When the reaction Ru(dmbd)(CO)3* → Ru(CO)3* + dmbd* on Al-terminated RuAl(100) (dmbd: 2,3-dimethylbutadiene) is calculated with optB88-vdW//rev-vdW-DF2 (remark: this method puts whole depositions too far uphill), the ΔE_rxn (species adsorbed separately) is -2.72 eV.